## 5-atom Ni cluster on hydroxylated α-Al2O3(0001), with 15.3 bridging OH per nm², lowest heaped or upright form
r²SCAN+rVV10 results
shortest Ni-Ni distance in the cluster: 2.24 angstrom
d_min to surface O: 1.94 angstrom
sum of the Bader charges of the cluster atoms: -0.01 e
μ_spin(cluster), Hirshfeld: 5.7 μB
adhesion energy relative to the free cluster frozen in its supported geometry (positive = bound): 2.78 eV

## 4-atom Ni cluster on TiN(111) capped by 1 ML O occupying the N sites of the following layer, lowest flat-lying form
r²SCAN+rVV10 results
remark: an idealized termination
shortest Ni-Ni distance in the cluster: 2.26 angstrom
d_min to surface O: 1.86 angstrom
sum of the Bader charges of the cluster atoms: 1.48 e
μ_spin(cluster), Hirshfeld: 4.2 μB
adhesion energy relative to the free cluster frozen in its supported geometry (positive = bound): 4.77 eV

## 4-atom Ni nanocluster on the CH3-capped Si(111) surface, one CH3 per top Si atom, lowest heaped or upright form
r²SCAN+rVV10 results
remark: an atom lies within the surface
shortest Ni-Ni distance in the cluster: 2.47 angstrom
d_min to surface H: 1.80 angstrom
μ_spin(cluster), Hirshfeld: 0.0 μB
adhesion energy relative to the free cluster frozen in its supported geometry (positive = bound): 10.26 eV

## supported Ni_2 cluster on bare NiAl(110), lowest flat-lying form
r²SCAN+rVV10 results
shortest Ni-Ni distance in the cluster: 2.34 angstrom
d_min to surface Al: 2.27 angstrom
sum of the Bader charges of the cluster atoms: -1.22 e
μ_spin(cluster), Hirshfeld: 1.4 μB
adhesion energy relative to the free cluster frozen in its supported geometry (positive = bound): 5.61 eV